DFT results

Pd2BaGe (R-3m, #166), (10-10)-oriented surface, thickness t = 12.6 Å by PBEsol => surface formation energy 1.08 J/m2
Co4Rh (I4/mmm, #139), (110)-oriented surface, thickness t = 3.6 Å by PBEsol => surface formation energy 2.76 J/m2